Relaxed structures from a DFT study of these cases:
- the reaction Ga(Me2amd)2* + F* + H(Me2amd)(g) → Ga(Me2amd)3* + HF(g) (Me2amd = N,N'-dimethylacetamidinate) at a top Ga atom (originally bonded to 3 N and 3 F) on GaN(0001), with three F for every four top Ga atoms
- a top Ga atom (originally bonded to 3 N and 3 F) carrying 2 Me2amd (the surface has 2 F fewer; Me2amd = N,N'-dimethylacetamidinate) on GaN(0001), with three F for every four top Ga atoms
- a top Ga atom (originally bonded to 3 N and 3 F) carrying 3 Me2amd (the surface has 3 F fewer; Me2amd = N,N'-dimethylacetamidinate) on GaN(0001), with three F for every four top Ga atoms

They can include metastable forms and reference structures, such as a clean host or a free molecule. Learned potentials proposed many of the starting structures, and made any amorphous part.

A slab (C12F9Ga64H39N70), relaxed in r2SCAN+rVV10 with the first 76 atoms held:
194
Lattice="12.7081 0 0 -6.3541 11.0056 0 0 0 30" pbc="T T F"
H 1.577 0.924 6
H 4.777 0.924 6
H 7.931 0.924 6
H 11.131 0.924 6
H 0 3.655 6
H 6.354 3.655 6
H -1.6 6.427 6
H 1.6 6.427 6
H 4.754 6.427 6
H 7.954 6.427 6
H -3.177 9.158 6
H 3.177 9.158 6
N 1.592 0.915 7.02
N 4.763 0.915 7.02
N 7.946 0.915 7.02
N 11.117 0.915 7.02
N 0 3.672 7.02
N 3.177 3.668 6.953
N 6.354 3.672 7.02
N 9.531 3.668 6.953
N -1.585 6.418 7.02
N 1.586 6.418 7.02
N 4.769 6.418 7.02
N 7.94 6.418 7.02
N -3.177 9.175 7.02
N 0 9.171 6.953
N 3.177 9.175 7.02
N 6.354 9.171 6.953
Ga 0 1.834 7.64
Ga 6.354 1.834 7.64
Ga 3.177 1.913 7.603
Ga 9.531 1.913 7.603
Ga -1.657 4.546 7.603
Ga 1.657 4.546 7.603
Ga 4.697 4.546 7.603
Ga 8.011 4.546 7.603
Ga -3.177 7.337 7.64
Ga 3.177 7.337 7.64
Ga 0 7.416 7.603
Ga 6.354 7.416 7.603
Ga -4.834 10.049 7.603
Ga -1.52 10.049 7.603
Ga 1.52 10.049 7.603
Ga 4.834 10.049 7.603
N 0 1.834 9.559
N 3.177 1.834 9.559
N 6.354 1.834 9.559
N 9.531 1.834 9.559
N -1.589 4.586 9.559
N 1.589 4.586 9.559
N 4.766 4.586 9.559
N 7.943 4.586 9.559
N -3.177 7.337 9.559
N 0 7.337 9.559
N 3.177 7.337 9.559
N 6.354 7.337 9.559
N -4.766 10.088 9.559
N -1.589 10.088 9.559
N 1.589 10.088 9.559
N 4.766 10.088 9.559
Ga 1.589 0.917 10.197
Ga 4.766 0.917 10.197
Ga 7.943 0.917 10.197
Ga 11.12 0.917 10.197
Ga 0 3.668 10.197
Ga 3.177 3.668 10.197
Ga 6.354 3.668 10.197
Ga 9.531 3.668 10.197
Ga -1.589 6.42 10.197
Ga 1.588 6.42 10.197
Ga 4.765 6.42 10.197
Ga 7.943 6.42 10.197
Ga -3.177 9.171 10.197
Ga 0 9.171 10.197
Ga 3.177 9.171 10.197
Ga 6.354 9.171 10.197
N 4.781 0.927 12.146
N 7.948 0.928 12.132
N 11.108 0.936 12.141
N 6.357 3.644 12.149
N 0.014 3.67 12.133
N 3.174 3.678 12.142
N 9.52 3.664 12.143
N -1.601 6.42 12.145
N 1.582 6.421 12.122
N 4.771 6.416 12.142
N 7.937 6.419 12.135
N -3.186 9.166 12.143
N 0.001 9.171 12.136
N 3.188 9.172 12.116
N 6.359 9.173 12.131
N 1.588 0.906 12.168
Ga -1.591 4.561 12.734
Ga 0.012 7.336 12.73
Ga -0.019 1.842 12.772
Ga 3.194 1.849 12.757
Ga 9.513 1.831 12.816
Ga 1.594 4.608 12.81
Ga 4.776 4.571 12.775
Ga 7.932 4.585 12.791
Ga -3.203 7.335 12.769
Ga 3.16 7.368 12.818
Ga 6.355 7.357 12.767
Ga -4.781 10.057 12.804
Ga -1.591 10.094 12.757
Ga 1.634 10.099 12.817
Ga 4.753 10.081 12.844
Ga 6.386 1.812 12.852
N 3.185 1.851 14.718
N -1.587 4.573 14.676
N 1.575 4.602 14.745
N 7.935 4.598 14.722
N 3.159 7.217 14.681
N -3.204 7.315 14.736
N -0.025 7.333 14.735
N 6.358 7.361 14.737
N -1.612 10.085 14.703
N 1.526 10.139 14.678
N 4.907 10.172 14.688
N 6.389 1.814 14.82
N 0.021 1.883 14.751
N 9.516 1.852 14.802
N 4.798 4.546 14.752
N -4.724 10.05 14.815
Ga 1.596 0.911 15.086
Ga -1.609 6.395 15.089
Ga 4.742 6.426 15.051
Ga 0.036 9.203 15.073
Ga 11.114 0.891 15.271
Ga 4.773 0.917 15.351
Ga 6.385 3.649 15.393
Ga 0.008 3.71 15.373
Ga 3.164 3.697 15.372
Ga 9.521 3.694 15.364
Ga 7.911 6.399 15.401
Ga 1.626 6.454 15.383
Ga -3.127 9.141 15.396
Ga 6.29 9.194 15.426
Ga 8.007 0.803 15.484
H 3.861 8.363 16.527
F 4.46 0.765 17.099
F 11.299 1.198 17.107
F 3.106 3.652 17.139
F -0.16 3.915 17.117
F 9.616 4.132 17.075
F 7.733 6.642 17.143
F 1.452 6.727 17.139
F -2.767 8.906 17.123
F 6.468 3.712 17.166
H -0.256 10.23 17.218
H 1.287 9.262 17.263
N 6.183 9.577 17.348
N 7.967 0.328 17.413
H 0.793 0.48 17.438
H 5.009 7.284 17.421
C 4.303 8.121 17.506
C 0.764 10.15 17.635
H -4.544 10.054 17.79
C -5.54 10.486 17.907
C 5.039 9.333 17.981
H 3.478 7.803 18.135
H 1.028 2.549 18.285
C 7.933 1.244 18.422
H 0.594 9.974 18.698
H 5.825 0.961 18.777
N 9.039 1.881 18.757
Ga 10.796 1.039 18.985
H 6.421 2.581 19.042
N 4.539 10.093 18.959
H -5.731 10.656 18.967
H 8.247 3.803 19.059
C 6.665 1.525 19.168
C 0.932 2.502 19.362
H 2.567 9.362 19.375
C 8.911 3.102 19.565
H 9.889 3.572 19.635
N -0.381 2.004 19.716
H 1.084 3.527 19.712
H 1.733 1.868 19.762
C 3.542 9.486 19.85
H 6.795 1.338 20.238
H 3.878 8.511 20.207
H 8.537 2.89 20.57
H 3.427 10.133 20.715
C -0.793 1.918 20.98
N 10.765 1.281 21.082
H -0.02 3.591 22.04
H 8.995 0.862 22.07
H 1.023 2.183 22.058
C -0.019 2.501 22.114
C 9.998 1.226 22.3
H 9.883 2.207 22.775
H 10.429 0.54 23.04
H -0.431 2.211 23.077

A slab (C12F9Ga64H39N70), relaxed in r2SCAN+rVV10 with the first 76 atoms held:
194
Lattice="12.7081 0 0 -6.3541 11.0056 0 0 0 30" pbc="T T F"
H 1.577 0.924 6
H 4.777 0.924 6
H 7.931 0.924 6
H 11.131 0.924 6
H 0 3.655 6
H 6.354 3.655 6
H -1.6 6.427 6
H 1.6 6.427 6
H 4.754 6.427 6
H 7.954 6.427 6
H -3.177 9.158 6
H 3.177 9.158 6
N 1.592 0.915 7.02
N 4.763 0.915 7.02
N 7.946 0.915 7.02
N 11.117 0.915 7.02
N 0 3.672 7.02
N 3.177 3.668 6.953
N 6.354 3.672 7.02
N 9.531 3.668 6.953
N -1.585 6.418 7.02
N 1.586 6.418 7.02
N 4.769 6.418 7.02
N 7.94 6.418 7.02
N -3.177 9.175 7.02
N 0 9.171 6.953
N 3.177 9.175 7.02
N 6.354 9.171 6.953
Ga 0 1.834 7.64
Ga 6.354 1.834 7.64
Ga 3.177 1.913 7.603
Ga 9.531 1.913 7.603
Ga -1.657 4.546 7.603
Ga 1.657 4.546 7.603
Ga 4.697 4.546 7.603
Ga 8.011 4.546 7.603
Ga -3.177 7.337 7.64
Ga 3.177 7.337 7.64
Ga 0 7.416 7.603
Ga 6.354 7.416 7.603
Ga -4.834 10.049 7.603
Ga -1.52 10.049 7.603
Ga 1.52 10.049 7.603
Ga 4.834 10.049 7.603
N 0 1.834 9.559
N 3.177 1.834 9.559
N 6.354 1.834 9.559
N 9.531 1.834 9.559
N -1.589 4.586 9.559
N 1.589 4.586 9.559
N 4.766 4.586 9.559
N 7.943 4.586 9.559
N -3.177 7.337 9.559
N 0 7.337 9.559
N 3.177 7.337 9.559
N 6.354 7.337 9.559
N -4.766 10.088 9.559
N -1.589 10.088 9.559
N 1.589 10.088 9.559
N 4.766 10.088 9.559
Ga 1.589 0.917 10.197
Ga 4.766 0.917 10.197
Ga 7.943 0.917 10.197
Ga 11.12 0.917 10.197
Ga 0 3.668 10.197
Ga 3.177 3.668 10.197
Ga 6.354 3.668 10.197
Ga 9.531 3.668 10.197
Ga -1.589 6.42 10.197
Ga 1.588 6.42 10.197
Ga 4.765 6.42 10.197
Ga 7.943 6.42 10.197
Ga -3.177 9.171 10.197
Ga 0 9.171 10.197
Ga 3.177 9.171 10.197
Ga 6.354 9.171 10.197
N 4.786 0.924 12.145
N 7.957 0.925 12.143
N 11.106 0.941 12.144
N 0.033 3.664 12.113
N 3.182 3.678 12.146
N 9.516 3.67 12.135
N -1.61 6.424 12.127
N 1.565 6.424 12.133
N 4.764 6.417 12.145
N 7.931 6.423 12.136
N -3.184 9.164 12.143
N 3.182 9.171 12.12
N 6.354 9.177 12.129
N 1.597 0.902 12.163
N 6.36 3.647 12.152
N 0 9.157 12.152
Ga -1.573 4.569 12.685
Ga -0.008 1.842 12.751
Ga 3.2 1.849 12.755
Ga 6.388 1.813 12.844
Ga 9.518 1.848 12.814
Ga 1.6 4.609 12.809
Ga 4.78 4.575 12.781
Ga 7.933 4.596 12.786
Ga -3.198 7.33 12.784
Ga -0.02 7.315 12.779
Ga 3.147 7.365 12.824
Ga 6.349 7.362 12.768
Ga -4.779 10.051 12.799
Ga -1.591 10.09 12.76
Ga 1.627 10.089 12.831
Ga 4.747 10.082 12.839
N -1.533 4.548 14.574
N 3.197 1.85 14.719
N 0.043 1.873 14.715
N 7.943 4.612 14.735
N 3.136 7.209 14.69
N -3.221 7.316 14.726
N 6.339 7.375 14.734
N -1.614 10.089 14.713
N 1.509 10.136 14.702
N 4.883 10.183 14.685
N 6.395 1.817 14.805
N 9.528 1.907 14.84
N 1.589 4.594 14.751
N 4.812 4.552 14.768
N -0.091 7.294 14.804
N -4.733 10.046 14.812
Ga 1.609 0.904 15.072
Ga 4.73 6.438 15.06
Ga 0.021 9.174 15.081
Ga 11.133 0.912 15.244
Ga 0.019 3.694 15.326
Ga 9.577 3.794 15.291
Ga -1.699 6.311 15.283
Ga 4.784 0.917 15.35
Ga 6.397 3.645 15.387
Ga 3.176 3.695 15.374
Ga 1.599 6.448 15.398
Ga 7.905 6.429 15.425
Ga -3.131 9.129 15.378
Ga 6.27 9.206 15.424
Ga 8.012 0.824 15.464
H 3.819 8.516 16.492
F -2.76 5.279 16.65
F 4.519 0.845 17.114
F 11.45 1.198 17.06
F 3.121 3.658 17.143
F -0.33 3.851 17.062
F 7.523 6.623 17.148
F -2.78 8.894 17.113
F 6.614 3.626 17.155
F 1.462 6.653 17.167
N 6.156 9.617 17.349
H -0.267 10.435 17.341
H 0.902 0.444 17.428
N 7.989 0.463 17.413
H 1.232 9.416 17.368
H 4.809 7.385 17.484
C 4.182 8.286 17.505
C 0.755 10.333 17.731
H -4.55 9.959 17.82
C -5.514 10.461 17.915
C 4.998 9.447 17.977
H 3.302 8.07 18.1
H 1.157 2.516 18.238
C 8.044 1.458 18.319
N 9.177 2.163 18.414
H 8.4 4.118 18.61
H 5.947 1.4 18.772
H 0.631 10.212 18.807
Ga 10.842 1.191 18.893
H 10.117 3.939 18.971
N 4.552 10.243 18.961
H -5.715 10.666 18.968
C 9.139 3.474 19.089
C 6.882 1.719 19.228
C 0.973 2.654 19.297
H 6.812 2.778 19.455
H 1.069 3.729 19.473
H 2.561 9.7 19.545
N -0.347 2.164 19.633
H 1.757 2.127 19.853
C 3.59 9.675 19.912
H 7.031 1.181 20.171
H 8.913 3.392 20.155
H 3.841 8.643 20.155
H 3.645 10.257 20.829
N 10.701 1.579 20.944
C -0.839 2.193 20.867
H -0.098 3.942 21.817
H 8.897 1.177 21.876
H 0.902 2.521 22.046
C -0.132 2.864 21.995
C 9.866 1.617 22.117
H 9.676 2.637 22.473
H -0.62 2.678 22.949
H 10.282 1.04 22.953

A slab (C12F9Ga64H39N70), relaxed in r2SCAN+rVV10 with the first 76 atoms held:
194
Lattice="12.7081 0 0 -6.3541 11.0056 0 0 0 30" pbc="T T F"
H 1.577 0.924 6
H 4.777 0.924 6
H 7.931 0.924 6
H 11.131 0.924 6
H 0 3.655 6
H 6.354 3.655 6
H -1.6 6.427 6
H 1.6 6.427 6
H 4.754 6.427 6
H 7.954 6.427 6
H -3.177 9.158 6
H 3.177 9.158 6
N 1.592 0.915 7.02
N 4.763 0.915 7.02
N 7.946 0.915 7.02
N 11.117 0.915 7.02
N 0 3.672 7.02
N 3.177 3.668 6.953
N 6.354 3.672 7.02
N 9.531 3.668 6.953
N -1.585 6.418 7.02
N 1.586 6.418 7.02
N 4.769 6.418 7.02
N 7.94 6.418 7.02
N -3.177 9.175 7.02
N 0 9.171 6.953
N 3.177 9.175 7.02
N 6.354 9.171 6.953
Ga 0 1.834 7.64
Ga 6.354 1.834 7.64
Ga 3.177 1.913 7.603
Ga 9.531 1.913 7.603
Ga -1.657 4.546 7.603
Ga 1.657 4.546 7.603
Ga 4.697 4.546 7.603
Ga 8.011 4.546 7.603
Ga -3.177 7.337 7.64
Ga 3.177 7.337 7.64
Ga 0 7.416 7.603
Ga 6.354 7.416 7.603
Ga -4.834 10.049 7.603
Ga -1.52 10.049 7.603
Ga 1.52 10.049 7.603
Ga 4.834 10.049 7.603
N 0 1.834 9.559
N 3.177 1.834 9.559
N 6.354 1.834 9.559
N 9.531 1.834 9.559
N -1.589 4.586 9.559
N 1.589 4.586 9.559
N 4.766 4.586 9.559
N 7.943 4.586 9.559
N -3.177 7.337 9.559
N 0 7.337 9.559
N 3.177 7.337 9.559
N 6.354 7.337 9.559
N -4.766 10.088 9.559
N -1.589 10.088 9.559
N 1.589 10.088 9.559
N 4.766 10.088 9.559
Ga 1.589 0.917 10.197
Ga 4.766 0.917 10.197
Ga 7.943 0.917 10.197
Ga 11.12 0.917 10.197
Ga 0 3.668 10.197
Ga 3.177 3.668 10.197
Ga 6.354 3.668 10.197
Ga 9.531 3.668 10.197
Ga -1.589 6.42 10.197
Ga 1.588 6.42 10.197
Ga 4.765 6.42 10.197
Ga 7.943 6.42 10.197
Ga -3.177 9.171 10.197
Ga 0 9.171 10.197
Ga 3.177 9.171 10.197
Ga 6.354 9.171 10.197
N 7.943 0.93 12.126
N 11.102 0.928 12.137
N 6.36 3.647 12.145
N -0.005 3.666 12.13
N 3.182 3.671 12.138
N 9.528 3.669 12.147
N -1.604 6.416 12.132
N 1.591 6.421 12.138
N 7.95 6.42 12.141
N -3.183 9.157 12.145
N -0.003 9.176 12.132
N 3.188 9.177 12.119
N 6.358 9.172 12.127
N 1.588 0.911 12.165
N 4.776 0.928 12.152
N 4.771 6.422 12.151
Ga -0.018 7.337 12.71
Ga -0.03 1.835 12.765
Ga 3.191 1.846 12.767
Ga 9.508 1.833 12.81
Ga -1.597 4.585 12.787
Ga 1.585 4.572 12.753
Ga 4.783 4.571 12.768
Ga 7.941 4.586 12.794
Ga -3.179 7.325 12.818
Ga 3.181 7.386 12.813
Ga 6.372 7.357 12.766
Ga -4.777 10.055 12.793
Ga -1.6 10.093 12.761
Ga 1.629 10.106 12.811
Ga 4.759 10.082 12.848
Ga 6.384 1.815 12.85
N -0.001 1.866 14.733
N 3.172 1.863 14.742
N -1.587 4.595 14.717
N 1.564 4.561 14.707
N 4.8 4.55 14.733
N 7.942 4.594 14.727
N 3.178 7.249 14.732
N -0.015 7.332 14.691
N 6.367 7.359 14.734
N -1.618 10.083 14.717
N 1.521 10.143 14.67
N 4.898 10.151 14.697
N 6.379 1.821 14.812
N 9.499 1.837 14.784
N -3.173 7.312 14.767
N -4.728 10.058 14.783
Ga 1.597 6.415 15.046
Ga 0.034 9.197 15.045
Ga 1.578 0.909 15.083
Ga 4.766 6.417 15.065
Ga 11.09 0.875 15.261
Ga 4.77 0.917 15.355
Ga -0.026 3.685 15.367
Ga 3.175 3.706 15.378
Ga 6.39 3.654 15.392
Ga 9.53 3.682 15.36
Ga -1.59 6.401 15.407
Ga 7.939 6.404 15.397
Ga -3.145 9.136 15.402
Ga 6.308 9.194 15.415
Ga 7.987 0.803 15.482
F 4.479 0.878 17.109
F 11.197 1.202 17.105
F 0.08 3.698 17.126
F 9.601 3.912 17.109
F 3.148 3.977 17.127
F -1.186 6.587 17.117
F 7.681 6.557 17.143
H 3.735 7.789 17.127
F 6.401 3.722 17.166
F -2.989 9.132 17.166
H 1.191 9.26 17.175
H -0.36 10.21 17.229
H 0.6 0.574 17.335
H 5.466 7.229 17.296
N 6.236 9.549 17.347
N 7.869 0.306 17.411
C 0.671 10.124 17.609
C 4.642 7.799 17.739
H -4.58 10.29 17.769
C -5.618 10.613 17.852
C 5.108 9.211 17.975
C 7.831 1.202 18.438
H 0.932 2.467 18.585
H 4.417 7.298 18.681
H 0.55 9.891 18.668
N 8.941 1.815 18.789
N 4.414 9.988 18.801
H 5.757 0.829 18.889
H 6.246 2.501 18.91
H -5.839 10.818 18.901
Ga 10.671 0.934 18.952
H 2.693 8.741 18.973
H 8.156 3.729 19.143
C 6.565 1.491 19.18
C 0.7 2.476 19.643
C 8.837 3.023 19.616
C 3.344 9.365 19.584
H 9.817 3.494 19.661
N -0.592 1.858 19.869
H 0.7 3.529 19.939
H 2.732 10.145 20.031
H 1.496 1.955 20.187
H 6.727 1.464 20.26
H 3.748 8.759 20.4
H 8.497 2.793 20.63
N 10.534 0.932 21.084
C 11.649 1.63 21.099
H 8.81 0.203 21.971
H -0.128 3.19 22.213
C 9.739 0.695 22.261
C -0.354 2.127 22.316
H 0.601 1.609 22.426
H 9.462 1.619 22.783
H 10.239 0.037 22.984
H -0.942 1.968 23.217

A slab (C12F9Ga64H39N70), relaxed in r2SCAN+rVV10 with the first 76 atoms held:
194
Lattice="12.7081 0 0 -6.3541 11.0056 0 0 0 30" pbc="T T F"
H 1.577 0.924 6
H 4.777 0.924 6
H 7.931 0.924 6
H 11.131 0.924 6
H 0 3.655 6
H 6.354 3.655 6
H -1.6 6.427 6
H 1.6 6.427 6
H 4.754 6.427 6
H 7.954 6.427 6
H -3.177 9.158 6
H 3.177 9.158 6
N 1.592 0.915 7.02
N 4.763 0.915 7.02
N 7.946 0.915 7.02
N 11.117 0.915 7.02
N 0 3.672 7.02
N 3.177 3.668 6.953
N 6.354 3.672 7.02
N 9.531 3.668 6.953
N -1.585 6.418 7.02
N 1.586 6.418 7.02
N 4.769 6.418 7.02
N 7.94 6.418 7.02
N -3.177 9.175 7.02
N 0 9.171 6.953
N 3.177 9.175 7.02
N 6.354 9.171 6.953
Ga 0 1.834 7.64
Ga 6.354 1.834 7.64
Ga 3.177 1.913 7.603
Ga 9.531 1.913 7.603
Ga -1.657 4.546 7.603
Ga 1.657 4.546 7.603
Ga 4.697 4.546 7.603
Ga 8.011 4.546 7.603
Ga -3.177 7.337 7.64
Ga 3.177 7.337 7.64
Ga 0 7.416 7.603
Ga 6.354 7.416 7.603
Ga -4.834 10.049 7.603
Ga -1.52 10.049 7.603
Ga 1.52 10.049 7.603
Ga 4.834 10.049 7.603
N 0 1.834 9.559
N 3.177 1.834 9.559
N 6.354 1.834 9.559
N 9.531 1.834 9.559
N -1.589 4.586 9.559
N 1.589 4.586 9.559
N 4.766 4.586 9.559
N 7.943 4.586 9.559
N -3.177 7.337 9.559
N 0 7.337 9.559
N 3.177 7.337 9.559
N 6.354 7.337 9.559
N -4.766 10.088 9.559
N -1.589 10.088 9.559
N 1.589 10.088 9.559
N 4.766 10.088 9.559
Ga 1.589 0.917 10.197
Ga 4.766 0.917 10.197
Ga 7.943 0.917 10.197
Ga 11.12 0.917 10.197
Ga 0 3.668 10.197
Ga 3.177 3.668 10.197
Ga 6.354 3.668 10.197
Ga 9.531 3.668 10.197
Ga -1.589 6.42 10.197
Ga 1.588 6.42 10.197
Ga 4.765 6.42 10.197
Ga 7.943 6.42 10.197
Ga -3.177 9.171 10.197
Ga 0 9.171 10.197
Ga 3.177 9.171 10.197
Ga 6.354 9.171 10.197
N 7.938 0.915 12.129
N 11.126 0.909 12.118
N 0.002 3.674 12.13
N 3.174 3.662 12.143
N 6.367 3.66 12.136
N 9.545 3.671 12.133
N -1.601 6.403 12.138
N 7.939 6.414 12.128
N -3.205 9.216 12.131
N -0.016 9.153 12.145
N 3.173 9.158 12.124
N 1.599 0.911 12.157
N 4.785 0.946 12.151
N 1.576 6.422 12.151
N 4.771 6.431 12.161
N 6.37 9.16 12.152
Ga 9.534 1.825 12.737
Ga -3.187 7.372 12.685
Ga -1.599 10.114 12.744
Ga 0.003 1.835 12.755
Ga 3.182 1.834 12.817
Ga 6.384 1.84 12.828
Ga -1.58 4.565 12.798
Ga 1.59 4.584 12.8
Ga 4.77 4.572 12.753
Ga 7.957 4.575 12.762
Ga -0.019 7.315 12.769
Ga 6.372 7.346 12.79
Ga 1.613 10.076 12.812
Ga 4.752 10.059 12.824
Ga 3.154 7.365 12.862
Ga -4.804 10.103 12.871
N -3.206 7.424 14.576
N 9.537 1.833 14.668
N -0.002 1.867 14.672
N 1.568 4.548 14.736
N 4.8 4.545 14.702
N 7.992 4.579 14.698
N -1.629 10.126 14.694
N 1.475 10.119 14.692
N 4.834 10.125 14.679
N 3.199 1.831 14.779
N 6.417 1.888 14.808
N -1.577 4.574 14.781
N 3.15 7.209 14.756
N -0.091 7.306 14.803
N 6.407 7.307 14.832
N -4.803 10.11 14.907
Ga 11.122 0.884 15.138
Ga 4.742 6.399 15.086
Ga -0.022 9.187 15.066
Ga 8.006 0.847 15.288
Ga -1.75 6.413 15.266
Ga 1.583 6.397 15.347
Ga 8.062 6.384 15.271
Ga -3.174 9.197 15.319
Ga 4.821 0.94 15.367
Ga 1.543 0.997 15.415
Ga 0.016 3.635 15.4
Ga 9.535 3.629 15.375
Ga 3.187 3.687 15.36
Ga 6.396 3.721 15.385
Ga 6.205 9.196 15.46
F -3.209 6.04 16.667
F -2.743 8.851 17.037
F 8.489 0.603 17.102
F 5.112 0.762 17.12
F 11.246 0.982 17.05
F 9.503 3.293 17.125
F 3.314 3.857 17.134
F 6.452 4.341 17.072
F 1.315 6.292 17.127
N 1.464 1.445 17.305
N 0.121 3.379 17.311
N 5.868 8.857 17.405
H -1.25 4.949 17.481
H 7.026 7.022 17.546
H -3.553 10.835 17.477
H 1.907 8.105 17.69
H -4.783 8.544 17.708
H 5.144 6.349 17.841
C 4.638 8.47 17.836
C 0.88 2.474 17.925
H 3.404 6.703 17.941
C 6.979 8.052 17.935
N 3.636 9.325 17.944
C 2.33 0.58 18.107
C -0.607 4.355 18.126
Ga 10.078 0.21 18.235
C 4.398 7.039 18.24
C 2.313 8.85 18.37
H 1.628 9.698 18.399
H 3.144 1.132 18.58
H 0.065 5.037 18.646
H -1.286 3.855 18.82
H 1.76 0.036 18.867
H 7.558 2.18 18.883
H 6.917 7.957 19.022
H 4.442 6.936 19.33
C 1.15 2.624 19.394
H 2.354 8.404 19.368
H 2.185 2.965 19.497
H 8.68 3.347 19.55
N 9.293 1.324 19.608
C 8.269 2.344 19.689
H 1.058 1.673 19.912
H 0.5 3.348 19.867
N 11.201 0.311 19.956
H 6.521 10.113 20.105
C 10.281 1.115 20.472
H 7.73 2.292 20.64
C 5.813 10.617 20.762
H 0.031 0.282 21.415
H 5.352 9.85 21.401
C 10.347 1.689 21.846
H 11.332 2.126 22.023
H 9.585 2.448 22.001
H 10.209 0.895 22.584

A slab (C12F9Ga64H39N70), relaxed in r2SCAN+rVV10 with the first 76 atoms held:
194
Lattice="12.7081 0 0 -6.3541 11.0056 0 0 0 30" pbc="T T F"
H 1.577 0.924 6
H 4.777 0.924 6
H 7.931 0.924 6
H 11.131 0.924 6
H 0 3.655 6
H 6.354 3.655 6
H -1.6 6.427 6
H 1.6 6.427 6
H 4.754 6.427 6
H 7.954 6.427 6
H -3.177 9.158 6
H 3.177 9.158 6
N 1.592 0.915 7.02
N 4.763 0.915 7.02
N 7.946 0.915 7.02
N 11.117 0.915 7.02
N 0 3.672 7.02
N 3.177 3.668 6.953
N 6.354 3.672 7.02
N 9.531 3.668 6.953
N -1.585 6.418 7.02
N 1.586 6.418 7.02
N 4.769 6.418 7.02
N 7.94 6.418 7.02
N -3.177 9.175 7.02
N 0 9.171 6.953
N 3.177 9.175 7.02
N 6.354 9.171 6.953
Ga 0 1.834 7.64
Ga 6.354 1.834 7.64
Ga 3.177 1.913 7.603
Ga 9.531 1.913 7.603
Ga -1.657 4.546 7.603
Ga 1.657 4.546 7.603
Ga 4.697 4.546 7.603
Ga 8.011 4.546 7.603
Ga -3.177 7.337 7.64
Ga 3.177 7.337 7.64
Ga 0 7.416 7.603
Ga 6.354 7.416 7.603
Ga -4.834 10.049 7.603
Ga -1.52 10.049 7.603
Ga 1.52 10.049 7.603
Ga 4.834 10.049 7.603
N 0 1.834 9.559
N 3.177 1.834 9.559
N 6.354 1.834 9.559
N 9.531 1.834 9.559
N -1.589 4.586 9.559
N 1.589 4.586 9.559
N 4.766 4.586 9.559
N 7.943 4.586 9.559
N -3.177 7.337 9.559
N 0 7.337 9.559
N 3.177 7.337 9.559
N 6.354 7.337 9.559
N -4.766 10.088 9.559
N -1.589 10.088 9.559
N 1.589 10.088 9.559
N 4.766 10.088 9.559
Ga 1.589 0.917 10.197
Ga 4.766 0.917 10.197
Ga 7.943 0.917 10.197
Ga 11.12 0.917 10.197
Ga 0 3.668 10.197
Ga 3.177 3.668 10.197
Ga 6.354 3.668 10.197
Ga 9.531 3.668 10.197
Ga -1.589 6.42 10.197
Ga 1.588 6.42 10.197
Ga 4.765 6.42 10.197
Ga 7.943 6.42 10.197
Ga -3.177 9.171 10.197
Ga 0 9.171 10.197
Ga 3.177 9.171 10.197
Ga 6.354 9.171 10.197
N 4.766 0.919 12.138
N 7.943 0.914 12.137
N 11.126 0.917 12.128
N -0.003 3.675 12.135
N 3.178 3.655 12.15
N 6.362 3.671 12.12
N 9.542 3.686 12.143
N -1.599 6.412 12.144
N 1.588 6.408 12.129
N 4.772 6.429 12.145
N 7.943 6.422 12.138
N -0.002 9.165 12.143
N 3.176 9.162 12.123
N 6.364 9.179 12.142
N 1.602 0.913 12.16
N -3.211 9.178 12.151
Ga 6.35 1.847 12.749
Ga 9.542 1.845 12.72
Ga -1.61 10.083 12.746
Ga 0.01 1.841 12.766
Ga 3.186 1.828 12.826
Ga -1.575 4.585 12.822
Ga 1.588 4.579 12.803
Ga 4.77 4.578 12.752
Ga 7.944 4.588 12.776
Ga -3.181 7.34 12.783
Ga 0.004 7.315 12.751
Ga 3.155 7.358 12.836
Ga 6.366 7.362 12.767
Ga 1.621 10.063 12.816
Ga 4.751 10.062 12.832
Ga -4.799 10.101 12.867
N 0.003 1.867 14.69
N 6.358 1.889 14.692
N 9.521 1.851 14.69
N 1.571 4.536 14.739
N 4.808 4.561 14.705
N 7.949 4.589 14.708
N 3.154 7.232 14.718
N -3.192 7.333 14.714
N 0.001 7.325 14.712
N -1.645 10.065 14.694
N 1.504 10.128 14.742
N 4.817 10.131 14.696
N 3.228 1.816 14.8
N -1.576 4.591 14.804
N 6.36 7.359 14.761
N -4.802 10.114 14.889
Ga 4.735 6.422 15.044
Ga 7.927 0.908 15.065
Ga 11.12 0.893 15.135
Ga -0.013 9.176 15.075
Ga 4.841 0.881 15.346
Ga 9.517 3.675 15.35
Ga 1.613 6.404 15.334
Ga 7.952 6.408 15.33
Ga 1.557 0.994 15.432
Ga 0.008 3.641 15.429
Ga 3.198 3.69 15.356
Ga 6.38 3.687 15.38
Ga -1.596 6.451 15.37
Ga -3.2 9.146 15.369
Ga 6.224 9.198 15.425
F 5.519 0.504 16.98
F 11.187 0.992 17.039
F 9.401 3.421 17.106
F 6.319 3.634 17.148
F 3.345 3.902 17.126
F 1.523 6.273 17.118
F 7.868 6.318 17.108
F -1.525 6.736 17.113
F -3.058 9.1 17.142
N 1.611 1.53 17.314
N 0.131 3.358 17.339
H 5.786 6.428 17.445
H 3.078 0.03 17.489
H 3.96 6.278 17.544
N 5.778 9.154 17.498
H -1.553 4.544 17.699
C 4.721 8.268 17.836
C 1.049 2.59 17.911
C 4.861 6.789 17.904
H 1.64 8.53 17.919
C 2.755 0.928 18.007
H 3.6 1.618 18.067
H 7.462 7.961 18.14
C -0.647 4.246 18.209
N 3.669 8.927 18.188
H -5.019 9.703 18.183
Ga 4.516 10.68 18.295
H 7.536 0.71 18.351
C 6.973 8.908 18.362
H -0.096 5.152 18.464
H 8.208 2.328 18.572
C 2.413 8.411 18.679
H 2.464 7.355 18.929
H 2.492 0.608 19.019
C 8.125 1.337 19.023
H 4.942 6.484 18.955
H -0.959 3.713 19.11
N 9.426 0.729 19.225
C 1.499 2.926 19.307
H 2.585 2.892 19.344
H 6.671 8.927 19.415
H 2.13 9.007 19.549
H 1.183 3.924 19.585
N 11.44 0.346 20.025
H 7.561 1.409 19.957
H 1.106 2.212 20.033
C 10.241 0.941 20.229
H -5.672 10.957 20.619
C 12.419 0.159 21.067
C 9.944 1.744 21.447
H 8.947 2.174 21.401
H 10.669 2.556 21.538
H -0.182 1.055 21.685
H 5.821 10.325 21.731
H 10.03 1.127 22.343
